First-principles data

crystal	case	theory	remark	result
monoclinic gallium(III) oxide	Ga vacancy, 4-coordinate Ga site, mean Ga–O bond length 1.84 Å, spin-only moments 1 μB (charge 0) and 2 μB (charge -1), charge 0 in a higher-lying local minimum	HISS	one charge is never the lowest (negative U); may be a broken-symmetry spin state; the host also self-traps holes; from an extrapolated curve; such barriers missed their lab check, and real ones can be far lower	classical capture barrier from the configuration-coordinate curves (hole capture at charge -1) 0.03 eV
aqueous oxidation of the Si-Si bond of SiF2-Si on an edge of a ten-atom cage cut from silicon and capped with H, as on a (100) face (a cluster model of silicon) by peracetic acid	3 extra explicit H2O, [etchant] = 1 M, multistep oxidation pathway	PBE0-D3(BJ)/SMD//B3LYP-D4	this method missed its lab check	Gibbs energy of the reactant complex relative to the separated reactants (25 °C) 19.8 kJ/mol; Gibbs energy of the first transition state relative to the separated reactants (Si-O forms and H transfer, 25 °C) 40.9 kJ/mol; Gibbs energy of the intermediate relative to the separated reactants (adduct, 25 °C) 34.7 kJ/mol; Gibbs energy of the second transition state relative to the separated reactants (Si-O forms, Si-Si breaks, O-O breaks and H transfer, 25 °C) 45.8 kJ/mol; Gibbs energy of the product complex relative to the separated reactants (25 °C) -478.0 kJ/mol
(CH$_3$)$_3$CN(ads) on W(110)	lateral cell area: 1.14 nm²	rev-vdW-DF2	-	work function (0.9 per nm²) 4.43 eV; mean Bader charge per adsorbate (0.9 per nm²) -0.96 e; work function (1.8 per nm²) 4.05 eV; mean Bader charge per adsorbate (1.8 per nm²) -0.98 e; work function (2.6 per nm²) 3.75 eV; mean Bader charge per adsorbate (2.6 per nm²) -0.99 e
perovskite CaTiO3 with 1 Mg for Ca in 8 formula units	stress-free, space group Pm	r2SCAN+rVV10	not checked against measurements	largest displacement of O from its ideal site 0.65 Å